[transition-state theory on r2SCAN+rVV10 with RPBE's prefactor] isolated Ru adatom on Co(0001) whose top layer contains Mn at a fraction of 1/4 (remark: not checked against measurements; functionals disagree on its spin; the added element's arrangement is assumed; the prefactor is assumed, and may be tenfold off): atomic exchange rate per path, adatom with surface atom, at 25 °C = 4e-14 s⁻¹, atomic exchange rate per path, adatom with surface atom, at 100 °C = 6.4e-09 s⁻¹, atomic exchange rate per path, adatom with surface atom, at 250 °C = 0.0055 s⁻¹, atomic exchange rate per path, adatom with surface atom, at 400 °C = 11 s⁻¹
[transition-state theory on r2SCAN+rVV10] isolated Co adatom on Cu(100) whose top layer contains Sn at a fraction of 1/4 (remark: not checked against measurements; the adatom is metastable, as it's lower once it enters or rearranges the surface; the added element's arrangement is assumed; the prefactor is assumed, and may be tenfold off): atomic exchange rate per path, adatom with surface atom, at 25 °C = 290000 s⁻¹, atomic exchange rate per path, adatom with surface atom, at 100 °C = 8.1e+06 s⁻¹, atomic exchange rate per path, adatom with surface atom, at 250 °C = 3.6e+08 s⁻¹, atomic exchange rate per path, adatom with surface atom, at 400 °C = 3e+09 s⁻¹
[transition-state theory on RPBE with r2SCAN+rVV10's prefactor] Ir adatom (single) on Ir(111), top layer Ir_3Ag in composition (remark: not checked against measurements; the added element's arrangement is assumed; the prefactor is assumed, and may be tenfold off): atomic exchange rate per path, adatom with surface atom, at 25 °C = 0.00037 s⁻¹, atomic exchange rate per path, adatom with surface atom, at 100 °C = 0.59 s⁻¹, atomic exchange rate per path, adatom with surface atom, at 250 °C = 2600 s⁻¹, atomic exchange rate per path, adatom with surface atom, at 400 °C = 280000 s⁻¹
[transition-state theory on PBEsol with r2SCAN+rVV10's prefactor] isolated Cu adatom on Ta(110) whose top layer contains Au at a fraction of 1/4 (remark: not checked against measurements; the added element's arrangement is assumed; the prefactor is assumed, and may be tenfold off): atomic exchange rate per path, adatom with surface atom, at 25 °C = 1.7e-05 s⁻¹, atomic exchange rate per path, adatom with surface atom, at 100 °C = 0.047 s⁻¹, atomic exchange rate per path, adatom with surface atom, at 250 °C = 400 s⁻¹, atomic exchange rate per path, adatom with surface atom, at 400 °C = 61000 s⁻¹
[transition-state theory on r2SCAN+rVV10] isolated W adatom on Au(111) (remark: this method missed its lab check on barriers; the adatom is metastable, as it's lower once it enters or rearranges the surface; the prefactor is assumed, and may be tenfold off): atomic exchange rate per path, adatom with surface atom, at 25 °C = 4.4e+07 s⁻¹, atomic exchange rate per path, adatom with surface atom, at 100 °C = 3.7e+08 s⁻¹, atomic exchange rate per path, adatom with surface atom, at 250 °C = 4.3e+09 s⁻¹, atomic exchange rate per path, adatom with surface atom, at 400 °C = 1.6e+10 s⁻¹
[transition-state theory on PBEsol] isolated Cu adatom on Pd(100) (remark: the same calculation in r2SCAN+rVV10 missed its lab check on barriers; the prefactor is assumed, and may be tenfold off): atomic exchange rate per path, adatom with surface atom, at 25 °C = 0.00099 s⁻¹, atomic exchange rate per path, adatom with surface atom, at 100 °C = 1.3 s⁻¹, atomic exchange rate per path, adatom with surface atom, at 250 °C = 5000 s⁻¹, atomic exchange rate per path, adatom with surface atom, at 400 °C = 480000 s⁻¹
[transition-state theory on RPBE with r2SCAN+rVV10's prefactor] a single Co adatom on Rh(100) (remark: the same calculation in r2SCAN+rVV10 missed its lab check on barriers; the prefactor is assumed, and may be tenfold off): atomic exchange rate per path, adatom with surface atom, at 25 °C = 2.7e-06 s⁻¹, atomic exchange rate per path, adatom with surface atom, at 100 °C = 0.012 s⁻¹, atomic exchange rate per path, adatom with surface atom, at 250 °C = 170 s⁻¹, atomic exchange rate per path, adatom with surface atom, at 400 °C = 35000 s⁻¹
[transition-state theory on PBEsol with r2SCAN+rVV10's prefactor] isolated Cu adatom on Mo(110) whose top layer contains Bi at a fraction of 1/4 (remark: not checked against measurements; the added element's arrangement is assumed; the prefactor is assumed, and may be tenfold off): atomic exchange rate per path, adatom with surface atom, at 25 °C = 9.6e-10 s⁻¹, atomic exchange rate per path, adatom with surface atom, at 100 °C = 2.5e-05 s⁻¹, atomic exchange rate per path, adatom with surface atom, at 250 °C = 2.7 s⁻¹, atomic exchange rate per path, adatom with surface atom, at 400 °C = 1600 s⁻¹
[transition-state theory on PBEsol] a single Cu adatom on Ru(0001) with Bi in a quarter of its top layer (remark: not checked against measurements; the clean slab's structure differs between functionals; the added element's arrangement is assumed; the prefactor is assumed, and may be tenfold off): atomic exchange rate per path, adatom with surface atom, at 25 °C = 0.077 s⁻¹, atomic exchange rate per path, adatom with surface atom, at 100 °C = 44 s⁻¹, atomic exchange rate per path, adatom with surface atom, at 250 °C = 63000 s⁻¹, atomic exchange rate per path, adatom with surface atom, at 400 °C = 3.5e+06 s⁻¹
[transition-state theory on RPBE with r2SCAN+rVV10's prefactor] isolated Mo adatom on W(110) whose top layer contains Au at a fraction of 1/4 (remark: not checked against measurements; the added element's arrangement is assumed; the prefactor is assumed, and may be tenfold off): atomic exchange rate per path, adatom with surface atom, at 25 °C = 0.014 s⁻¹, atomic exchange rate per path, adatom with surface atom, at 100 °C = 12 s⁻¹, atomic exchange rate per path, adatom with surface atom, at 250 °C = 27000 s⁻¹, atomic exchange rate per path, adatom with surface atom, at 400 °C = 1.9e+06 s⁻¹